Computed values

Calculations on a B–Bi defect pair (B_Si–Bi_Si) in c-silicon (trigonal C_3v center, charge q = 0) with HSE06 at r²SCAN's lattice yield a B–Si separation averaged over 3 neighbours of the defect's boron atom (64-site supercell, single-k-point sampling) of 2.066 Å.